{"formula": "W2VSe4Te2", "sg": "#156", "xc": "r2SCAN+rVV10", "heat of formation [eV/atom]": -0.49}
{"formula": "BaSrMg4", "sg": "#216", "xc": "MACE-MPA-0 (machine-learned potential)", "heat of formation [eV/atom]": -0.08}
{"formula": "Sc2GaAl3N6", "sg": "#156", "xc": "r2SCAN+rVV10", "heat of formation [eV/atom]": -1.48}
{"formula": "Y2RuTe", "sg": "#166", "xc": "HSE06", "heat of formation [eV/atom]": -0.79}
{"formula": "In2AlN3", "sg": "#42", "xc": "PET-OMAD-S (machine-learned potential)", "heat of formation [eV/atom]": -0.19}
{"formula": "LaCN2I", "sg": "#11", "xc": "LDA", "remark": "doubtful: it includes the strain energy of another functional's geometry", "heat of formation [eV/atom]": -1.22}
{"formula": "La2Ag3NiAl2", "sg": "P3m1", "xc": "OFR2", "remark": "doubtful: it includes the strain energy of another functional's geometry", "heat of formation [eV/atom]": -0.33}
{"formula": "HgAlSCl", "sg": "#156", "xc": "RPA@r2SCAN", "heat of formation [eV/atom]": -1.16}
{"formula": "Zr2Sn", "sg": "#139", "xc": "HSE06", "heat of formation [eV/atom]": -0.50}
{"formula": "Ti2Ir3Al", "sg": "#123", "xc": "MS-PBEl", "heat of formation [eV/atom]": -0.96}
{"formula": "Mo3S3Se2Te", "sg": "#8", "xc": "rev-vdW-DF2", "remark": "doubtful: it includes the strain energy of another functional's geometry", "heat of formation [eV/atom]": -0.77}
{"formula": "Mg2NBr", "sg": "#166", "xc": "GGA-PBEsol", "heat of formation [eV/atom]": -1.11}